Simulation summary

| formula | case | method | remark | energy relative to the monoclinic phase [meV per formula unit] |
|---|---|---|---|---|
| ZrO2 + 6.25 at.% Ag (cation basis), orthorhombic Pbca, antipolar, with 4.69% of O sites empty to balance the dopant charge | stress-free, Zr30Ag2O61 SQS supercell, one configuration | LDA | not checked against measurements | 26.7 |
| barium and molybdenum co-doped ZrO2, antipolar orthorhombic phase (Pbca), at 6.25% and 6.25% of cation sites, respectively | stress-free, Zr28Ba2Mo2O64 SQS supercell, one configuration | HSE06 on r2SCAN+rVV10 geometries | not checked against measurements; the monoclinic phase is strongly distorted | 57.3 |